Calculations on Al5CuCo (Cm, no. 8) with SCAN yield a mean density of states in a window of roughly ±0.2 eV centred on EF of 0.408 states/eV per atom.
With HISS, we obtain for Sc2SeTe (R-3m, no. 166) a mean density of states in a window of roughly ±0.2 eV centred on EF of 0.406 states/eV per atom and an average Fermi velocity of 4.060 10⁵ m/s.